Simulation summary

the reaction Al(CH3CH(CH2)CH3)2F* → Al(CH3CH(CH2)CH3)2* + F* on Al-terminated NiAl(100) by harmonic transition-state theory on optB88-vdW//rev-vdW-DF2 (remark: the same calculation in rev-vdW-DF2 missed its lab check on barriers) => log10 kf(200 °C) in s⁻¹ 7.7, log10 kf(300 °C) in s⁻¹ 8.6, log10 kf(400 °C) in s⁻¹ 9.3, base-10 logarithm of the per-site reverse rate constant in s⁻¹ at 300 °C and unit coverages 9.1, log10 γ at 300 °C, γ = reaction probability per gas-surface collision 0.0
AlCl3(ads) → AlCl2(ads) + Cl(ads) on Al3Ta(110) (Al termination, Br precoverage 7.2 nm⁻²), slab cell with a surface area of 1.4 nm² by harmonic transition-state theory on optB88-vdW//rev-vdW-DF2 (remark: the same calculation in rev-vdW-DF2 missed its lab check on clean surfaces' barriers; the surface itself rearranges; the layer has a lower arrangement that the search missed; may include a further rebuilding of the surface; may be too fast, as any rise to the separated fragments isn't counted) => log10 kf(200 °C) in s⁻¹ 3.1, log10 kf(300 °C) in s⁻¹ 4.6, log10 kf(400 °C) in s⁻¹ 5.7
reaction HfNCl3* + H* → HfNCl2* + HCl* on the Hf/N-terminated HfN(100) surface by harmonic transition-state theory on rev-vdW-DF2 (remark: this method missed its lab check on barriers; freeing the products takes more than this barrier; a much lower path may exist; the path's real top is probably higher; only an estimate, as no saddle converged; a reactant or product has no intact minimum) => base-10 logarithm of the per-site forward rate constant in s⁻¹ at 200 °C and unit coverages -15.4, base-10 logarithm of the per-site forward rate constant in s⁻¹ at 300 °C and unit coverages -10.4, base-10 logarithm of the per-site forward rate constant in s⁻¹ at 400 °C and unit coverages -6.9
reaction Rh(CH2CHCHCH2)(Cp)* → Rh(CH2CHCHCH)(Cp)* + H* on Rh(111) precovered with 5.7 NH per nm², slab cell with a surface area of 1.57 nm² by harmonic transition-state theory on RPBE//rev-vdW-DF2 (remark: an adsorbate's ring lies on the surface, and has nearly left its metal; an adsorbed state may be short-lived; may be too fast, as any rise to the separated fragments isn't counted; the reactant is unbound in this method, so this means little) => log10 kf(200 °C) in s⁻¹ 3.1, log10 kf(300 °C) in s⁻¹ 4.8, log10 kf(400 °C) in s⁻¹ 6.0
dissociation step *SiClCH3 → *CH3 + *SiCl on the (110) facet of CoSi2 terminated by both Co and Si by harmonic transition-state theory on rev-vdW-DF2 (remark: this method missed its lab check on barriers) => log10 kf(200 °C) in s⁻¹ 2.4, log10 kf(300 °C) in s⁻¹ 4.1, log10 kf(400 °C) in s⁻¹ 5.3, base-10 logarithm of the per-site reverse rate constant in s⁻¹ at 300 °C and unit coverages 2.8
the reaction Ru(Me-amd)2(CO)2* → Ru(Me-amd)(CO)2* + Me-amd* on Ru(0001) precovered with 5.0 O per nm², 1.59 nm² cell, Me-amd: N,N'-dimethylacetamidinate by harmonic transition-state theory on optB88-vdW//rev-vdW-DF2 (remark: the same calculation in rev-vdW-DF2 missed its lab check on clean surfaces' barriers; may be too fast, as any rise to the separated fragments isn't counted) => log10 kf(200 °C) in s⁻¹ 8.6, log10 kf(300 °C) in s⁻¹ 9.4, log10 kf(400 °C) in s⁻¹ 10.1, log10 of the reactive sticking coefficient at 300 °C, neglecting site blocking by the layer 0.0
NH3* + Br* → NH2* + HBr* over Mo(321) at an Br precoverage of 6.3 per nm², slab cell with a surface area of 1.11 nm² by harmonic transition-state theory on rev-vdW-DF2 (remark: this method missed its lab check on clean surfaces' barriers; the layer rearranges into a higher form than its reference, and a lower one may exist) => base-10 logarithm of the per-site forward rate constant in s⁻¹ at 200 °C and unit coverages -3.7, base-10 logarithm of the per-site forward rate constant in s⁻¹ at 300 °C and unit coverages -0.8, base-10 logarithm of the per-site forward rate constant in s⁻¹ at 400 °C and unit coverages 1.2
reaction Al(CH3)2(Cp)* → Al(CH3)2* + (Cp)* on Al/Cu-terminated η2-CuAl(001) (axes b < c < a) by harmonic transition-state theory on optB88-vdW//rev-vdW-DF2 (remark: the same calculation in rev-vdW-DF2 missed its lab check on barriers) => log10 kf(200 °C) in s⁻¹ 11.1, log10 kf(300 °C) in s⁻¹ 11.2, log10 kf(400 °C) in s⁻¹ 11.2, base-10 logarithm of the per-site reverse rate constant in s⁻¹ at 300 °C and unit coverages 8.9, log10 γ at 300 °C, γ = reaction probability per gas-surface collision 0.0
reaction Ti(NH2)Cp2* → TiCp2* + NH2* on N/Ti-terminated TiN(100) by harmonic transition-state theory on RPBE//rev-vdW-DF2 => log10 kf(200 °C) in s⁻¹ -2.3, log10 kf(300 °C) in s⁻¹ 0.4, log10 kf(400 °C) in s⁻¹ 2.4, base-10 logarithm of the per-site reverse rate constant in s⁻¹ at 300 °C and unit coverages 8.2
SiH3Cl(ads) → SiH3(ads) + Cl(ads) on NbSi2(10-12) (Si termination, F precoverage 16.3 nm⁻²), slab cell with a surface area of 1.53 nm² by harmonic transition-state theory on rev-vdW-DF2 (remark: this method missed its lab check on clean surfaces' barriers; the surface itself rearranges; an adsorbed state may be short-lived; it may split as it lands; the layer has a lower arrangement that the search missed; the barrier may be too high, as the path starts above the reactants' lowest state; the saddle has no imaginary mode on a rigid slab; the layer rearranges into a higher form than its reference, and a lower one may exist; may include a further rebuilding of the surface) => log10 kf(200 °C) in s⁻¹ -26.2, log10 kf(300 °C) in s⁻¹ -19.9, log10 kf(400 °C) in s⁻¹ -15.4
SiH2F2* → SiH2F* + F* on the Si-terminated Mo5Si3(110) surface by harmonic transition-state theory on rev-vdW-DF2 (remark: this method missed its lab check on barriers; it probably has a faster way to split) => log10 kf(200 °C) in s⁻¹ -1.7, log10 kf(300 °C) in s⁻¹ 0.8, log10 kf(400 °C) in s⁻¹ 2.6, base-10 logarithm of the per-site reverse rate constant in s⁻¹ at 300 °C and unit coverages 0.7, log10 γ at 300 °C, γ = reaction probability per gas-surface collision -5.6
dissociation of adsorbed N2O into NO* and N* on Ir(111) bearing 1.9 hexafluoroacetylacetonate per nm², 1.61 nm² cell, hfac: hexafluoroacetylacetonate by harmonic transition-state theory on rev-vdW-DF2 (remark: this method missed its lab check on clean surfaces' barriers; the barrier may be far too high, as the top wasn't joined to the reactant; no saddle, as the path falls straight to the products) => log10 kf(200 °C) in s⁻¹ 10.3, log10 kf(300 °C) in s⁻¹ 10.9, log10 kf(400 °C) in s⁻¹ 11.3, base-10 logarithm of the per-site reverse rate constant in s⁻¹ at 300 °C and unit coverages -0.1, log10 of the reactive sticking coefficient at 300 °C, neglecting site blocking by the layer -2.0
the reaction TiCpCl3* → Ti(cyclo[CCHCHCHCH])Cl3* + H* on Al-terminated γ-TiAl(110) precovered with 5.8 C2H5 per nm², 1.37 nm² cell by harmonic transition-state theory on optB88-vdW//rev-vdW-DF2 (remark: the same calculation in rev-vdW-DF2 missed its lab check on clean surfaces' barriers; the surface itself rearranges; may include a further rebuilding of the surface; may be too fast, as any rise to the separated fragments isn't counted) => log10 kf(200 °C) in s⁻¹ -16.2, log10 kf(300 °C) in s⁻¹ -11.3, log10 kf(400 °C) in s⁻¹ -7.8, log10 of the reactive sticking coefficient at 300 °C, neglecting site blocking by the layer -22.0
the reaction CH3CH2CH2C* → CH3CH2CHC* + H* on Al/Cu-terminated θ-CuAl2(101) by harmonic transition-state theory on optB88-vdW//rev-vdW-DF2 (remark: the same calculation in rev-vdW-DF2 missed its lab check on barriers) => log10 kf(200 °C) in s⁻¹ 3.6, log10 kf(300 °C) in s⁻¹ 5.2, log10 kf(400 °C) in s⁻¹ 6.4, base-10 logarithm of the per-site reverse rate constant in s⁻¹ at 300 °C and unit coverages 3.8
reaction Pt(CH3)2(CO)2* → Pt(CH3)2(CO)* + CO* on Si-terminated PtSi(011) (axes b < a < c) precovered with 2.5 H per nm², slab cell with a surface area of 1.58 nm² by harmonic transition-state theory on rev-vdW-DF2 (remark: this method missed its lab check on clean surfaces' barriers; it may split as it lands; only an estimate, as no saddle converged; may be too fast, as any rise to the separated fragments isn't counted) => log10 kf(200 °C) in s⁻¹ 8.6, log10 kf(300 °C) in s⁻¹ 9.3, log10 kf(400 °C) in s⁻¹ 9.8
*CH3NCH2 → *CH3NCH + *H over Pt(111) by harmonic transition-state theory on RPBE//rev-vdW-DF2 => log10 kf(200 °C) in s⁻¹ 9.4, log10 kf(300 °C) in s⁻¹ 10.2, log10 kf(400 °C) in s⁻¹ 10.8, base-10 logarithm of the per-site reverse rate constant in s⁻¹ at 300 °C and unit coverages 4.5, log10 γ at 300 °C, γ = reaction probability per gas-surface collision -4.8